{"compound": "Ti4AlC2S", "space_group": "P-6m2", "system": "(11-20) surface, 4.7 Å film", "method": "PBEsol", "calculated electronic band gap [eV]": 0.00}